According to PBE, Ba2ZrPbO6 in #123 ((001) in-plane biaxial strain of -3%) has a lattice constant a of 4.165 Å, a lattice constant c of 8.713 Å, a density of 7.349 g/cm³, a mean distance to the nearest neighbour of 2.262 Å, a shortest distance from Zr to its first shell of neighbours of 2.083 Å and a longest distance from Zr to its first shell of neighbours of 2.118 Å. According to PBEsol, GeScSbSe4 in #119 has a lattice constant a of 5.554 Å, a lattice constant c of 10.94 Å, a density of 5.464 g/cm³, a mean distance to the nearest neighbour of 2.723 Å, a shortest distance from Ge to its first shell of neighbours of 2.778 Å and a longest distance from Ge to its first shell of neighbours of 2.822 Å. According to PBEsol, MgCd2S2Se in P3m1 (-1.6% biaxial strain in the (11-20) plane) has a lattice constant a of 4.112 Å, a lattice constant c of 9.969 Å, a density of 4.391 g/cm³, a mean distance to the nearest neighbour of 2.489 Å, a shortest distance from Cd to its first shell of neighbours of 2.509 Å and a longest distance from Cd to its first shell of neighbours of 2.616 Å. According to PBEsol, tetragonal PbTiO3 in P4mm (+1% biaxial strain in the (001) plane) has a lattice constant a of 3.913 Å, a density of 8.031 g/cm³, a mean distance to the nearest neighbour of 2.010 Å, a shortest distance from Pb to its first shell of neighbours of 2.523 Å and a longest distance from Pb to its first shell of neighbours of 2.799 Å. Experiment gives unstrained PbTiO3 (macedonite, tetragonal perovskite, P4mm) a density of 7.82 g/cm³. Experiment gives unstrained PbTiO3 (tetragonal perovskite, P4mm) a = 3.9, c = 4.142 Å (298 K, X-ray powder diffraction). At the PBEsol level, 4H-SiC in P63mc shows a lattice constant a of 3.080 Å, a lattice constant c of 10.08 Å, a density of 3.216 g/cm³, a mean distance to the nearest neighbour of 1.886 Å, a shortest distance from C to its first shell of neighbours of 1.884 Å and a longest distance from C to its first shell of neighbours of 1.896 Å. Measurements on SiC (P63mc) find a = 3.07, c = 10.1 Å (4H, 300 K) and a density of 3.22 g/cm³ (4H, 298 K, from lattice parameters). At the PBE+U level, CaNi2SnO6 in #38 shows a lattice constant a of 3.843 Å, a lattice constant b of 7.716 Å and a lattice constant c of 7.465 Å. At the PBE+D3(BJ) level, HfSSe in #156 (+4.5% strain applied along the [0001] axis) shows a lattice constant a of 3.650 Å, a lattice constant c of 6.192 Å, a density of 6.729 g/cm³, a mean distance to the nearest neighbour of 2.582 Å, a shortest distance from Hf to its first shell of neighbours of 2.536 Å and a longest distance from Hf to its first shell of neighbours of 2.672 Å. At the PBE level, KLaHf2O6 in #38 (at a pressure of 4 GPa) shows a lattice constant a of 8.243 Å, a lattice constant b of 5.764 Å, a lattice constant c of 5.786 Å, a density of 7.622 g/cm³, a mean distance to the nearest neighbour of 2.184 Å and a mean distance from the Hf site to its 6 nearest neighbours of 2.061 Å. At the PBE level, ordered Hg0.2Zn0.8Se0.8Te0.2 in #44 ((001) in-plane biaxial strain of +2.4%) shows a lattice constant a of 4.289 Å, a lattice constant b of 4.290 Å, a lattice constant c of 28.88 Å, a density of 5.659 g/cm³, a mean distance to the nearest neighbour of 2.556 Å and a shortest distance from Te to its first shell of neighbours of 2.654 Å. At the PBEsol level, Fe6CoPt in #123 ((001) in-plane biaxial strain of +1%) shows a lattice constant a of 4.086 Å, a lattice constant c of 5.682 Å, a density of 10.31 g/cm³, a mean distance to the nearest neighbour of 2.468 Å, a shortest distance from Fe to its first shell of neighbours of 2.447 Å and a longest distance from Fe to its first shell of neighbours of 2.989 Å. According to PBEsol, VTaO4 in #36 (at a pressure of 5 GPa) has a lattice constant a of 3.480 Å, a lattice constant b of 15.74 Å, a lattice constant c of 4.759 Å, a density of 7.540 g/cm³, a mean distance to the nearest neighbour of 1.937 Å and a mean distance from the V site to its 7 nearest neighbours of 2.092 Å. At the PBE level, cubic strontium hafnate (at a pressure of 12 GPa) shows a lattice constant a of 4.057 Å, a density of 7.813 g/cm³, a mean distance to the nearest neighbour of 2.196 Å and a mean distance from the Hf site to its 6 nearest neighbours of 2.028 Å. Measurements on SrHfO3 (E2_1 (perovskite type), Pm-3m) at ambient pressure find a = 4.08 Å (listed as cubic, diffraction). Measurements on SrHfO3 (perovskite) at ambient pressure find a density of 7.74 g/cm³ (from unit-cell volume).